r²SCAN predicts that orthorhombic Cs4Au2PAs (Amm2, #38) has an aggregate shear-wave velocity V_S of 1.014 km/s and a θ_D^el of 102.6 K.